First-principles data

Calculations on the reaction O-H* + Hf(NMe2)4 → O-Hf(NMe2)3* + HNMe2 (Hf(NMe2)4 = tetrakis(dimethylamido)hafnium) at a full inhibitor layer of 1-octanethiol (bound by OctSH + OH* → C8H17S* + H2O; 4.2 per nm²), less one molecule per cell, on amorphous HfO2 with 6.7 OH per nm² (1.19 nm² cell, gas at 10 Pa) with transition-state theory on ωB97M-V//r2SCAN+rVV10 (remark: not checked against measurements; a surface atom is drawn up, over an unknown barrier; an unconfirmed saddle; one patch of a glass that a learned potential made; the separated products may be too high; with estimated vibrations) yield a log10 of the net rate per site in s⁻¹, ignoring competing reactions (150 °C) of -19.0, a log10 of the net rate per site in s⁻¹, ignoring competing reactions (250 °C) of -16.4 and a log10 of the net rate per site in s⁻¹, ignoring competing reactions (350 °C) of -14.6.